GGA-PBEsol predicts that the band of the umbrella of CH3 bonded to C (3 modes per cell) at the reacting site after the step Si-H* + Hf(NEtMe)4 → Si-Hf(NEtMe)3* + HNEtMe on Si0.5Ge0.5(100)-(2×1), with one H on each dimer atom (1.2 nm² cell) (remark: not checked against measurements; one random arrangement of the alloy; the product may have lower forms; rough, from few k-points) has a sum of the two in-plane components of the infrared intensity per cell of 93 km/mol.
RPBE//r2SCAN+rVV10 predicts that the removal of one surface atom as Ge(g) on Ge(100)-(2×1), with one H on each dimer atom, after adsorbing 3.1 O per nm² (1.28 nm² cell) (remark: not checked against measurements; a rebuilt layer, which a real surface needn't reach; an upper bound) has a removal energy of the most easily removed site found, with surface species providing any ligands of 3.82 eV.
r2SCAN+rVV10 predicts that an MFM capacitor at V = 0 (film: Pca21 HfO₂ (001), both electrodes: Cr (110)) (single-domain ferroelectric 8 cation planes thick, misfit taken up by straining bcc Cr, abrupt interfaces, taking P = 0 for cubic fluorite) (remark: the same calculation in HSE06 missed its lab check; the electrode is strained by up to 5.4%; sensitive to spin) has an electron barrier Φ_e at the interface with negative bound polarization charge of 1.68 eV, an n-type SBH (polarization into the interface) of 1.82 eV, a φ_Bp at the interface where P points from the electrode into the film of 3.29 eV and a Φ_p (P pointing toward the interface) of 3.15 eV.
HSE gives a zinc-for-zirconium substitution in monoclinic ZrO₂ (spin state with total moment 1 μB for defect charge -1 and 0 μB for defect charge -2) (remark: one charge is never the lowest (negative U)) a trap level E_t − E_v (-1/-2) of 1.05 eV and a trap depth E_c − E_t (-1/-2) of 4.24 eV.
r2SCAN on r2SCAN+rVV10 geometries predicts that an O atom (in C4H13N2OSi; bonded to H and Si; accepting an H bond from O, donating an H bond to O) of the adsorbed product of the step O-SiH(NMe2)2* + H2O2 → O-Si(NMe2)2(OH)* + H2O (earlier: SiH(NMe2)3 binds at O-H and loses NMe2 as HNMe2) on (101)-oriented α-cristobalite SiO₂ with a single-silanol surface concentration of 4.9 × 10¹⁴ cm⁻² (θ = 0.61 nm⁻²) (remark: the product may have lower forms) has a ground-state QTAIM charge of O of -1.49 e, a Bader charge on O in the core-hole state, including the charge of the hole of -1.03 e and a ΔN_Bader of the adsorbate (core-hole state minus ground state, overestimates charge transfer) of 0.12.
r2SCAN+rVV10//rev-vdW-DF2 predicts that CoH(PF₃)₄* → CoH(PF₃)₃* + PF₃* on the (100) face of CoSi, Co/Si-terminated, with 10.2 H nm⁻² preadsorbed (lateral cell area: 1.56 nm²) (remark: the same calculation in rev-vdW-DF2 missed its lab check on clean surfaces' barriers; only an estimate, as no saddle converged; the slab's lower magnetic state isn't used; the clean surface's value is doubtful) has a TS energy shift, covered minus clean surface, gas-referenced of 1.88 eV.
PBE0-D3(BJ)/SMD//B3LYP-D4 gives the aqueous reaction HCl + Ga(OH)2(NHGaF(OH)(H2O))(H2O) → Ga(OH)2(NH2)(H2O) + GaFCl(OH)(H2O) (undissociated molecules at 1 mol/L in pure water, no explicit solvent) (remark: checked against only a few measurements) a free-energy change ΔG from reactants to products at 25 °C of -62.8 kJ/mol.
transition-state theory on r2SCAN+rVV10 predicts that an isolated B adatom on a 1T-SnS₂ monolayer (remark: this method missed its lab check on barriers; may depend on the cell and k-mesh) has a Γ_hop per path in the easiest direction at 25 °C of 4.4e-24 s⁻¹, a Γ_hop per path in the easiest direction at 100 °C of 1e-16 s⁻¹, a Γ_hop per path in the easiest direction at 250 °C of 2.5e-08 s⁻¹ and a Γ_hop per path in the easiest direction at 400 °C of 0.0012 s⁻¹.
rev-vdW-DF2 + harmonic transition-state theory predicts that diffusion of subsurface C toward the Mo(100) surface (1.3 C/nm², most stable site at 2.15–4.3 Å depth → most stable site at depth ≤ 2.15 Å) (remark: this method missed its lab check) has a log₁₀(k/s⁻¹) at 200 °C of -2.1, a log₁₀(k/s⁻¹) at 300 °C of 0.6 and a log₁₀(k/s⁻¹) at 400 °C of 2.5.
B3LYP-D4/C-PCM predicts that TS1 for Ga-N cleavage of GaCl₂(H₂O)-NHGa(OH)₂(H₂O) (GaN cluster model) by aqueous F⁻ (3 further explicit waters, etchant at 1 mol/L, a path on which the metal first binds the new group; at this point: Ga-F forms and 2 H transfers) has a d(Ga–N) for the bond to the leaving group of 1.958 angstrom, an imaginary frequency magnitude of 114 1/cm, a d(Ga–F) of the forming bond of 2.529 angstrom and an angle between the incoming and leaving groups at the reaction center of 78 degrees.
HSE predicts that an O vacancy in amorphous In-Hf-Zn oxide (In:Hf:Zn = 3:1:2) (mean over sites) (remark: a learned potential made the glass; probably too shallow; leaves out levels buried in the valence band, so may be too shallow; some of its traps are shallow in r2SCAN, and may ionise in a larger cell) has an E_KS − E_CBM for the filled defect level, q = 0 of -1.36 eV.
LAK on r2SCAN geometries predicts that an O atom (bonded to 3 In and 1 Zn at 1.95 to 2.29 Å) in amorphous InGaZnO_x (In/Ga/Zn molar ratio 1/1/2) (quenched sample no. 7, free of defects) (remark: such values missed their lab check; a learned potential made the glass) has a ¹⁷O quadrupole coupling C_Q (eQV_zz/h) of 1.85 MHz.
transition-state theory on r2SCAN+rVV10 predicts that the reaction O-H* + WF6 → O-WF5* + HF (first ligand exchange) on chlorinated alpha-Al₂O₃(0001), terminal Cl at 5.1 per nm² and bridging OH at 5.1 per nm² (lateral cell size 1.37 nm²) (remark: this method missed its lab check on barriers; a higher saddle may lie on the way; a lower path may exist; other bonds change too) has a log10 of the barrier-crossing rate in s⁻¹ per vacant site from the gas phase at 100 °C and 1 Torr of -32.4, a log10 of the barrier-crossing rate in s⁻¹ per vacant site from the gas phase at 200 °C and 1 Torr of -25.4, a log10 of the barrier-crossing rate in s⁻¹ per vacant site from the gas phase at 300 °C and 1 Torr of -20.8 and a log10 of the barrier-crossing rate in s⁻¹ per vacant site from the gas phase at 400 °C and 1 Torr of -17.5.
ωB97M-V/SMD//B3LYP-D4 predicts that the aqueous cleavage of the Hf-O bond of Hf(OH)3-OHf(OH)3 (a cluster model of HfO2) by HO2⁻ (keeping its O-O bond) (3 further explicit waters, etchant at 1 mol/L, a path on which the metal first binds the new group) (remark: this method missed its lab check; includes the metal's uptake of water; the metal may hold too few waters; forms with a further bridge, which can be much lower, were left out) has a G(INT3) − G(separated reactants) at 25 °C with the bond intact and a new non-water group bound to the metal of -158.9 kJ/mol, a ΔG‡ of TS4 (Hf–O bond scission) measured from the separated reactants at 25 °C of -111.6 kJ/mol and a Gibbs free energy of the product complex relative to the separated reactants at 25 °C of -126.6 kJ/mol.
harmonic transition-state theory on r2SCAN+rVV10//rev-vdW-DF2 gives the step SiF₃CH₃* → CH₃* + SiF₃* on the tetragonal polymorph of MoSi₂, (110) facet, Mo/Si-terminated (remark: the same calculation in rev-vdW-DF2 missed its lab check on barriers; DFT didn't follow the whole path) a lg(k_fwd/s⁻¹) at 200 °C of 1.9, a lg(k_fwd/s⁻¹) at 300 °C of 3.5, a lg(k_fwd/s⁻¹) at 400 °C of 4.6, a log10(k_rev/s⁻¹) at 300 °C, per site at unit coverages of 3.4 and a base-10 logarithm of the reactive sticking coefficient at 300 °C of -8.2.
HSE gives a vanadium-for-hafnium substitution in CdI2-type HfS₂ a shortest V–S bond length, q = 0 of 2.29 angstrom, a displacement of V from the lattice site in charge state 0 of 0.11 angstrom, a shortest V–S bond length, q = -1 of 2.47 angstrom, a displacement of V from the lattice site in charge state -1 of 0.00 angstrom, a shortest V–S bond length, q = -2 of 2.54 angstrom and a displacement of V from the lattice site in charge state -2 of 0.00 angstrom.
HSE gives a complex of an aluminum-for-hafnium substitution and a scandium-for-hafnium substitution in monoclinic HfO₂ (charge -1, spin 1/2, about C1 symmetry, nucleus: Hf with 7 O at 2.03 to 2.29 Å, 2.12 Å from the atom with the most spin) (remark: this charge is never the stable one; the isotropic part lacks core polarization) a ¹⁷⁷Hf HFC principal value A_ii (lowest in magnitude) of -22.0 MHz, a ¹⁷⁷Hf A-tensor eigenvalue of intermediate magnitude of -23.7 MHz and a ¹⁷⁷Hf principal hyperfine coupling constant (largest in magnitude) of -24.7 MHz.
LAK with a full core hole on r2SCAN geometries gives an O atom (neighbours Ga at 1.83 Å (which has 4 O), Zn at 1.92 Å (4 O), In at 2.09 Å (6 O)) in amorphous In-Ga-Zn oxide (In:Ga:Zn = 2:3:1) (defect-free, quenched sample 7, 1 eV broadening, energy scale calibrated to ZnO's measured peak) (remark: such values missed their lab check; a learned potential made the glass) an O K-edge absorption onset at a cross section of 0.25 Mb of 532.16 eV, a normalized first moment of the O K-edge XAS spectrum over 528–548 eV of 538.46 eV, an oxygen K-edge absorption peak energy (1st of 2 peaks) of 534.0 eV and a position of the 2nd of 2 oxygen K-edge absorption peaks of 536.6 eV.
r²SCAN predicts that a complex of an oxygen-for-fluorine substitution and an oxygen-for-fluorine substitution in fluorite CaF₂ (charge 0, D2h symmetry, local vibrational mode: the 2nd highest of 3) has a mode frequency (harmonic) of 509 1/cm and a harmonic mode frequency ω (¹⁸O/¹⁸O defect instead of ¹⁶O/¹⁶O) of 490 1/cm.
r²SCAN gives an O atom (bonded to 3 In and 1 Zn; 3.23 Å from the defect) at interstitial H (charge +1; as a hydroxyl; nearest metals Zn at 2.4 Å, Zn at 2.5 Å, Zn at 2.6 Å, Zn at 2.7 Å and In at 2.7 Å) in indium zinc oxide (amorphous, 1 In per 2 Zn) (remark: such values missed their lab check; a learned potential made the glass; the sign means little, as η is near 1) a ¹⁷O quadrupole coupling C_Q (eQV_zz/h) of -1.47 MHz and a η_Q of 0.94.
ωB97M-V/SMD//B3LYP-D4 predicts that TS2 for Si–N bond cleavage in Si(OH)₃–NHSi(NH₂)₃ (silicon nitride cluster model) by OH⁻ in water (3 further explicit waters, etchant at 1 mol/L, associative path; at this point: H transfer) has a Wiberg index of the scissile Si–N bond to the leaving group of 0.49, an IAO atomic charge at the Si centre of 1.83 e and an IAO partial charge of the leaving nitrogen atom of -1.07 e.
HSE06-D3(BJ)//r2SCAN+rVV10 predicts that the reaction Sc(OiPr)* + F* + iPrOH(g) → Sc(OiPr)2* + HF(g) at a top Sc atom (originally bonded to 5 F) on ScF3(100) at its fivefold site (1.62 nm² cell) (remark: not checked against measurements; a state may be metastable; includes a rearrangement of the surface) has a ligand-uptake reaction energy of 0.51 eV.
PBEsol on r2SCAN+rVV10 geometries gives a BaTiO₃/BaZrO₃ superlattice (perovskite structure, (001) orientation) (3/1 superlattice, fully relaxed, space group Pmc2₁, pseudocubic axes with a ≤ b) (remark: this method missed its lab check) an ε_∞ along a of 5.31, an electronic dielectric constant ε_∞ along b of 5.31 and an optical dielectric constant along the c axis of 5.71.
DLPNO-CCSD(T)/CBS//B3LYP-D4 plus ωB97M-V/SMD solvation predicts that the aqueous cleavage of the Si-P bond of Si(OH)3-PH2 (a cluster model of phosphorus-doped silicon) by HF (3 further explicit waters, etchant at 1 mol/L, an alternative to the lowest path found, direct path with no adduct) (remark: this method missed its lab check) has a Gibbs energy of activation at 25 °C taken as the largest increase from the reactants or any preceding minimum of 86.3 kJ/mol.
RPBE//rev-vdW-DF2 gives AlH2(N(CH3)3) adsorbed on Al/Cu-terminated θ-CuAl2(101) (remark: the same calculation in rev-vdW-DF2 missed its lab check) a formation energy w.r.t. Al(s) + CH₄(g) + NH₃(g) + H₂(g) of 2.81 eV.
HSE predicts that Si on Hf's site near the interface of monoclinic HfO2(001) on amorphous SiO2 (depth 1.3 Å into m-HfO₂ measured from interface 1, 7 O neighbours) (remark: one site in one model; shallow levels aren't counted) has a q_stable at E_F = E_VBM of monoclinic HfO₂ of 2 e and a q_stable (E_F at CBM of m-HfO₂) of -2 e.
HSE06 (relaxed in HSE06) gives one Cl atom replacing one O atom in amorphous In-Ga-Zn oxide (In:Ga:Zn atomic ratio 1:3:2) (remark: a learned potential made the glass; not checked against measurements) a standard deviation over sites of the Fermi level, counted upwards from the conduction band minimum, at which the ion takes two electrons and parts into a neutral O vacancy and a distant ion (charge +1) of 0.26 eV.
r2SCAN+rVV10//rev-vdW-DF2 predicts that CH₃Br on the (110) surface of tungsten (remark: the same calculation in rev-vdW-DF2 missed its lab check on binding energies) has a ΔG of adsorption at 200 °C and a pressure of 10 Pa, harmonic adsorbate model of 0.11 eV, a ΔG of adsorption at 300 °C and a pressure of 10 Pa, harmonic adsorbate model of 0.33 eV and a ΔG of adsorption at 400 °C and a pressure of 10 Pa, harmonic adsorbate model of 0.55 eV.
HISS predicts that Ti on Al's site in zinc-blende AlAs [F-43m] (net spin 0 μB at charge +1 and 1 μB at charge 0) (remark: such values missed their lab check) has a vertical emission energy for radiative capture of an electron by the defect in charge state +1 of 1.69 eV, a vertical absorption energy for exciting an electron from the defect at charge 0 to the conduction band of 2.12 eV, a vertical photoluminescence energy for hole capture at charge 0 of 0.26 eV and a vertical valence-band-to-defect transition energy, initial charge +1 of 0.69 eV.
G0W0@r2SCAN + r2SCAN relaxation energies gives a germanium-for-zirconium substitution in zircon (ZrSiO₄) (remark: the host's gap may be too narrow; not converged with the cell's size; not checked against measurements) a trap level E_t − E_v (0/-2) of 4.12 eV.
PBEsol (partly with r2SCAN force constants) + T-matrix and Boltzmann transport predicts that an yttrium-for-indium substitution in cubic In₂O₃ (In site with C2 symmetry, charge state +2, free-carrier scattering neglected) (remark: the same calculation in r2SCAN missed its lab check on dopants that give free carriers; the defect's scattering is probably a little low) has a 300 K lattice thermal conductivity at a defect density of 1E17 cm-3 of 12.8 W m⁻¹ K⁻¹, a lattice thermal conductivity (LTC) with 1 × 10^18 defects/cm^3 at T = 300 K of 12.8 W m⁻¹ K⁻¹, a κ_ph (T = 300 K, n_def = 1 × 10¹⁹ cm⁻³) of 12.5 W m⁻¹ K⁻¹, a k_ph (300 K, defect conc. 1e20 cm⁻³) of 10.7 W m⁻¹ K⁻¹ and a κ_ph (T = 300 K, n_def = 1 × 10²¹ cm⁻³) of 6.19 W m⁻¹ K⁻¹.
r2SCAN+rVV10//rev-vdW-DF2 predicts that the reaction Rh(MeCp)(chd)* → Rh(MeCp)* + chd* on Rh(100) (chd: 1,3-cyclohexadiene) (remark: the same calculation in rev-vdW-DF2 missed its lab check; an adsorbed state has a lower form, perhaps behind a barrier; the path may rise further; only an estimate, as no saddle converged) has an activation energy from the adsorbed reactant of 0.47 eV.